Computed values

| Formula | Space group | Case | Theory | Remark | Result |
|---|---|---|---|---|---|
| amorphous Al2O3 on ZnO(11-20) | - | Al atom (bonded to 5 O at 1.81 to 1.94 Å; 5.3 Å into the amorphous Al2O3 from the interface) in a stack | PBEsol ΔSCF on HSE06 geometries | atoms' shifts narrowly missed their lab check; one small model of the interface; the frozen core made Al's shifts 12% off in test molecules | ΔBE(Al 2p) vs. the amorphous Al2O3 interior mean 0.00 eV; initial-state (IS) term of the Al 2p core-level shift (CLS) with the mean line inside the amorphous Al2O3 taken as zero 0.02 eV; screening contribution to the Al 2p binding energy shift relative to the average in the amorphous Al2O3 interior -0.02 eV |
| interstitial O2 in an amorphous In–Ga–Zn oxide with atomic ratio In:Ga:Zn = 1:3:2 | - | at a site beside a void where it rests at charge 0 as a triplet O2 molecule, with O bonded to no metal, and O bonded to no metal, Fermi level at the conduction band minimum, against O2 gas | DFT (r2SCAN) | a learned potential made the glass; not checked against measurements, and a related check on crystals missed; without dispersion; one site in one model | formation energy in charge state 0 0.53 eV; formation energy in charge state -1 -0.37 eV; formation energy in charge state -2 -0.71 eV |
| amorphous phase of In-Ga-Zn-O with 5:1:3 cation stoichiometry | - | Zn atom (bonded to 4 O; 3.93 Å from the defect) at interstitial H (charge -1; as H on metal; nearest metals Zn at 1.7 Å, In at 1.7 Å, Zn at 2.5 Å, In at 3.1 Å and In at 3.3 Å) | DFT (r2SCAN) | not checked against measurements; a learned potential made the glass; usually not the lowest form at this charge; without the cell's charged background, about 0.2 eV higher per unit of positive charge; with the core hole its sign may differ | initial-state Zn 1s core-level binding energy shift relative to the Zn average in the defect-free film 0.14 eV; defect-induced initial-state shift in the Zn 1s binding energy of the same atom -0.10 eV |
| amorphous SiO2 with 4.1 OH per nm² | - | loss peak (mostly the O-H stretch of OH bonded to Si; the higher in wavenumber of 2 such) in the infrared difference spectrum (after less before, reacting groups only, field normal to the surface, 20 cm-1 line width) of the step O-H* + SiPh(OMe)3 → O-SiPh(OMe)2* + MeOH, 1.5 nm² cell | r²SCAN+rVV10 | such values missed their lab check in r2SCAN+rVV10; one small patch, and a learned potential made the glass; the product may have lower forms | harmonic wavenumber 3861 cm-1 |
| diamond cubic Si | Fd-3m | interstitial F next to interstitial O, charge +1, C1 but nearly Cs symmetry, local vibrational mode: the 3rd highest of 3, mainly a stretch of Si-F | DFT (r2SCAN) | - | harmonic wavenumber 606 cm-1; harmonic vibrational frequency (64-site supercell, single k-point) 602 cm-1; wavenumber ν̃ in the harmonic approximation (Si-30 replacing one Si-28 atom 1.61 Å away from the defect's O) 601 cm-1 |
| amorphous In-Ga mixed oxide with a molar In-to-Ga ratio of 3:1 | - | O atom (of a hydroxyl; neighbours Ga at 1.91 Å (which has 4 O), In at 2.22 Å (6 O), In at 2.27 Å (6 O); H at 0.994 Å; 0.99 Å from the defect) at interstitial H (charge +1; as a hydroxyl; nearest metals Ga at 2.3 Å, In at 2.6 Å, In at 2.8 Å, In at 3.0 Å and In at 3.0 Å) | HSE06 on r²SCAN geometries | such values missed their lab check; a learned potential made the glass | electric quadrupole coupling constant C_Q of the O-17 nucleus -4.86 MHz; ηQ 0.40 |
| loss of one H atom from adsorbed RhHCl2 to the Al/Rh-terminated RhAl(110) surface, leaving RhCl2* and H* | - | - | optB88-vdW//rev-vdW-DF2 | the same calculation in rev-vdW-DF2 missed its lab check | forward activation barrier from the adsorbed reactant 0.33 eV |
| gas-phase negative ion formation via e⁻ + MgF(OH) → Mg(OH) + F⁻ | - | - | PBE0-D3(BJ)//ωB97X-D3(BJ) | not checked against measurements | thermochemical threshold at 0 K 2.56 eV |
| cubic Lu4PdGa12 | Im-3m | r2SCAN structure | r²SCAN + Boltzmann transport with a constant mean free path | not checked against measurements | transverse Lorentz-force magnetoresistance Δρ/ρ (mean over three axes, B × MFP = 100 T nm) 8.9 %; transverse Lorentz-force magnetoresistance Δρ/ρ (mean over three axes, B × MFP = 1000 T nm) 240 %; orbital contribution to the longitudinal magnetoresistance at Bλ = 100 T nm, averaged over x, y and z 5.4 %; orbital contribution to the longitudinal magnetoresistance at Bλ = 1000 T nm, averaged over x, y and z 42 % |
| Al substituting for Hf at a (011)-oriented head-to-tail 90° domain wall in ferroelectric orthorhombic HfO2 (Pca21) | - | a twin that exchanges b and c, by the operation (a,c,b), charge -1, defect at (0.5, 0.5, 0) of the non-polar parent's cell, one defect per 74 Å² of wall | r²SCAN on r²SCAN+rVV10 geometries | not checked against measurements; the two domains differ here, though by symmetry they shouldn't; the periodic cell distorts the wall's potential step; the wall slides freely from some places; the wall is held partway through a step, so it depends on the defects' spacing; uncorrected for its images' field, which can attract the wall | defect–wall interaction energy, with attraction counted as positive 0.235 eV |
| Ti3Rh2In3 | P-62m | r2SCAN structure | LAK + Boltzmann transport with a constant mean free path | not checked against measurements | transverse Lorentz-force magnetoresistance Δρ/ρ (mean over three axes, B × MFP = 100 T nm) 2.2 %; transverse Lorentz-force magnetoresistance Δρ/ρ (mean over three axes, B × MFP = 1000 T nm) 71 %; orbital contribution to the longitudinal magnetoresistance at Bλ = 100 T nm, averaged over x, y and z 0.63 %; orbital contribution to the longitudinal magnetoresistance at Bλ = 1000 T nm, averaged over x, y and z 10 % |
| pristine Ru(0001) | - | reaction Ru(EtCp)2 → C14H17Ru* + H* (by C-H scission; Ru(EtCp)2 = bis(ethylcyclopentadienyl)ruthenium) at a full inhibitor layer of pivalic acid (bound by tBuCOOH → C5H9O2* + ½ H2; 3.8 per nm²), 1.57 nm² cell, gas at 10 Pa | transition-state theory on optB88-vdW//r²SCAN+rVV10 | not checked against measurements; an unconfirmed saddle; assumes that the H is carried off; the inhibitors move aside, over an unknown barrier; with estimated vibrations | log10 of the site-normalized net reaction rate in s⁻¹ at 150 °C, with competing channels neglected -4.6; log10 of the site-normalized net reaction rate in s⁻¹ at 250 °C, with competing channels neglected -4.1; log10 of the site-normalized net reaction rate in s⁻¹ at 350 °C, with competing channels neglected -3.6 |
| net ALD reaction PtF6(g) + 5/2 SiH3N(CH3)2(g) → PtSi(s) + 5/2 H2(g) + 5/2 HN(CH3)2(g) + 3/2 SiF4(g) | - | - | optB88-vdW//rev-vdW-DF2 | this method missed its lab check, putting depositions too far uphill | E_elec(products) − E_elec(reactants) -16.90 eV; thermodynamic driving force as ΔG of reaction at 200 °C, each gas at 1 bar -18.32 eV; thermodynamic driving force as ΔG of reaction at 300 °C, each gas at 1 bar -18.63 eV; thermodynamic driving force as ΔG of reaction at 400 °C, each gas at 1 bar -18.94 eV |
| diffusion of the Al vacancy along the metastable form of the Σ5 (310)[001] symmetric tilt grain boundary in θ-CuAl2 | - | - | DFT (r2SCAN) | not checked against measurements; metastable, as the host can rebuild around the defect | E_seg relative to the same defect in bulk CuAl2 (negative = bound) -0.94 eV |
| InGaZnO4 in the amorphous phase | - | Zn atom (bonded to 4 O and 1 H; to 5 O without the defect; 2.18 Å from the defect) at an O vacancy holding two H (charge 0; as two H on metals; the missing O was bonded to 1 In, 1 Ga and 1 Zn; nearest metals Ga at 1.9 Å, Zn at 2.3 Å, In at 2.5 Å, Ga at 2.8 Å and Ga at 3.1 Å) | DFT (r2SCAN) | not checked against measurements; a learned potential made the glass; includes a lasting rearrangement of the glass; with the core hole its sign may differ | initial-state Zn 1s core-level binding energy shift relative to the Zn average in the defect-free film 0.44 eV; defect-induced initial-state shift in the Zn 1s binding energy of the same atom 0.32 eV |
| ligand-exchange pathway from NbI5 + Zn(C2H5)2 to Nb(C2H5)I4 + Zn(C2H5)I in the gas phase | - | - | r²SCAN-D4//ωB97X-D3(BJ) | not checked against measurements | enthalpy of reaction at 298 K -65.3 kJ mol⁻¹ |
| N at the Σ9 (114)[1-10] symmetric tilt grain boundary in bcc Mo | - | interstitial, 4.75 solute atoms per nm² | r²SCAN + Landauer transport | this method missed its lab check on pure metals' clean boundaries | excess specific resistance relative to the clean boundary 0.225 fΩ m²; AR 1.12 fΩ m²; mean electron reflectance 57.8 %; area-normalised Landauer conductance, G/A 0.5183 ×10¹⁵ S/m² |
| bare CoSi2(111), ending in a Si-Co-Si trilayer | - | inhibitor layer of (dimethylamino)trimethylsilane (bound by SiMe3(NMe2) → SiC5H14N* + H*), 1.10 nm² cell | RPBE//r²SCAN+rVV10 | r2SCAN+rVV10 missed its lab check on layers' densities and losses | reaction energy per additional molecule on increasing the coverage from 0 to 0.9 nm⁻² 0.20 eV; reaction energy per additional molecule on increasing the coverage from 0.9 to 1.8 nm⁻² 0.81 eV; reaction energy per additional molecule on increasing the coverage from 1.8 to 2.7 nm⁻² 1.40 eV; reaction energy per additional molecule on increasing the coverage from 2.7 to 3.6 nm⁻² 3.96 eV |
| unimolecular dissociation pathway VO(NH2)⁻ → NH2⁻ + VO in vacuum | - | - | ωB97M-V//ωB97X-D3(BJ) | not checked against measurements | 0 K dissociation energy 3.94 eV |
| β-Ga2O3 | - | Fe_{Ga} defect, octahedral Ga site, charge +2, 3 unpaired electrons, no free-carrier scattering, 1e20 defects/cm³, axes b < c < a | r²SCAN + T-matrix and Boltzmann transport | this method missed its lab check on dopants that give free carriers; the defect's scattering is probably a little low; leaves out scattering by the defect's spin or reorientation; the change in the bonds probably reaches beyond the atoms calculated | lattice thermal conductivity along the a axis at 300 K 12.8 W/(m K); κL along b at 300 K 20.0 W/(m K); lattice thermal conductivity κL along c* at 300 K 16.4 W/(m K) |
| 3R-MoS2 | - | Mg_{Mo} defect | hybrid DFT (HSE06) | a lower state may be missing | zero-phonon line energy E_ZPL for capture of a hole by the defect with charge -2 0.72 eV; reorganization energy for hole capture by the q = -2 defect 0.02 eV; PL peak position for radiative hole capture by the -2 charge state 0.70 eV; PL band width W(300 K) for hole capture by the -2 state 0.07 eV |
| NH2 on the (100)-(2×1) face of diamond with one H per dimer atom | - | coverage 0.99 per nm², intact | rev-vdW-DF2//r²SCAN+rVV10 | not checked against measurements | Ead (negative values indicate attraction to the surface) -0.19 eV |
| clean (100) surface of Si0.5Ge0.5 with p(2×2) ordering of buckled dimers | - | reaction Si2H6 → SiH2(SiH3)* + H*, 1.22 nm² cell, gas at 10 Pa | transition-state theory on optB88-vdW//r²SCAN+rVV10 | r2SCAN+rVV10 missed its lab check on sticking probabilities; a lower path may exist; one random arrangement of the alloy; the product can fall back, so it assumes a further step that takes 1 s | log10 of the site-normalized net reaction rate in s⁻¹ at 150 °C, with competing channels neglected 2.9; log10 of the site-normalized net reaction rate in s⁻¹ at 250 °C, with competing channels neglected 2.1; log10 of the site-normalized net reaction rate in s⁻¹ at 350 °C, with competing channels neglected 0.3; log10 of the site-normalized net reaction rate in s⁻¹ at 450 °C, with competing channels neglected -1.5 |
| SiH2CH3 on Si-terminated tetragonal MoSi2(112) with 14.5 preadsorbed F atoms per nm² | - | 1.24 nm² cell | optB88-vdW//rev-vdW-DF2 | the same calculation in rev-vdW-DF2 missed its lab check on clean surfaces; the surface itself rearranges; the layer has a lower arrangement that the search missed; may include a further rebuilding of the surface | energy of formation from CH4(g), SiH4(g) and H2(g) 0.00 eV; ΔΔE_ads vs. clean surface (positive = weaker binding) 0.66 eV |
| HfO2 glass | - | one Kr atom, at one cell's bottleneck, in a ring of 6 Hf and 6 O atoms, centred 0.51 Å from the nearest atom of the undisturbed glass, closest contact Kr to Hf 2.55 Å, at the transition state | r²SCAN+rVV10 | a learned potential made the glass; bonds of the glass change; one of the path's saddles is unconfirmed, so the barrier may be too low; a lower path may be missing | highest harmonic vibrational wavenumber of the guest in the rigid glass 270 cm-1; ω_harm of the guest (2nd highest mode, fixed host) 160 cm-1 |
| amorphous phase of In-Ga-Zn-O with 5:1:6 cation stoichiometry | - | O atom (neighbours Zn at 1.94 Å (which has 4 O), Zn at 1.96 Å (4 O), Zn at 1.96 Å (4 O), In at 2.28 Å (6 O); 3.84 Å from the defect) at an O vacancy holding one H (charge +1; as H on metal; the missing O was bonded to 2 In and 2 Zn; nearest metals Zn at 2.0 Å, In at 2.2 Å, Zn at 2.2 Å, In at 2.3 Å and Ga at 3.7 Å) | HSE06 on r²SCAN geometries | such values missed their lab check; a learned potential made the glass | electric quadrupole coupling constant C_Q of the O-17 nucleus 1.54 MHz; ηQ 0.69 |
| SiH3⁺ + CH2 + 2e⁻ channel in electron ionization of gas-phase CH2SiH3 | - | parent molecule: silylmethyl radical | B2GP-PLYP-D3(BJ)//ωB97X-D3(BJ) | not checked against measurements | thermochemical threshold at 0 K 12.14 eV |
| ZrBi | Cmcm | r2SCAN structure, axes a < b < c | r²SCAN with spin–orbit coupling | - | Sharvin conductance per unit area through the (001) plane 0.185 ×10¹⁵ S/m²; Sharvin conductance per unit area through the (100) plane 0.236 ×10¹⁵ S/m²; Sharvin conductance per unit area through the (010) plane 0.180 ×10¹⁵ S/m²; Sharvin conductance per unit area through the (110) plane 0.228 ×10¹⁵ S/m²; Sharvin conductance per unit area through the (101) plane 0.232 ×10¹⁵ S/m²; Sharvin conductance per unit area through the (011) plane 0.176 ×10¹⁵ S/m² |
| gas-phase reaction Co(iPr-amd)2 → Co(iPr-amd) + iPr-amd | - | iPr-amd: N,N'-diisopropylacetamidinato | ωB97M-V//PBE0-D3(BJ) | not checked against measurements | bond-breaking enthalpy at 298 K 412.6 kJ mol⁻¹; reaction free energy at 298 K and 1 bar 352 kJ mol⁻¹; reaction free energy at 500 K and 1 bar 307 kJ mol⁻¹; reaction free energy at 700 K and 1 bar 262 kJ mol⁻¹ |
| tetragonal P42/nmc HfO2 with Gd substituting 12.5% of the cation sites and charge-compensating vacancies on 3.12% of the O sites | - | stress-free, one quasi-random Hf28Gd4O62 cell | r²SCAN+rVV10 | the tetragonal cell is distorted, and is tetragonal only on average; the cell is held, and may deform if free | Born effective charge Z* of Gd (average) 4.02 e; Born effective charge Z* of Hf (average) 5.20 e; Born effective charge Z* of O (average) -2.61 e |
| pristine W(110) | - | tricarbonyl(cycloheptatriene)molybdenum adsorbed on a full inhibitor layer of bis(dimethylamino)dimethylsilane (bound by SiMe2(NMe2)2 → SiC4H12N* + C2H6N*; 1.3 per nm²), less one molecule per cell,, 1.48 nm² cell, gas at 10 Pa | transition-state theory on optB88-vdW//r²SCAN+rVV10 | not checked against measurements; the adsorbed molecule has taken so much charge that it has all but reacted; with estimated vibrations | log10 of the equilibrium site occupancy (fraction of sites) by the intact molecule at 250 °C, neglecting reactions 0.0 |
| orthorhombic Zr2CuGe4 | Cmcm | r2SCAN structure, axes c < a < b | hybrid DFT (HSE06) | - | ρλ along the a axis at constant λ 17.2 ×10⁻¹⁶ Ω m²; product of bulk resistivity and electron mean free path for current along b, with constant mean free path 49.4 ×10⁻¹⁶ Ω m²; (ρ₀λ)_c, constant mean free path 19.5 ×10⁻¹⁶ Ω m²; resistivity times electron mean free path (same λ for all states, from the directional mean of the conductivity) 23.1 ×10⁻¹⁶ Ω m² |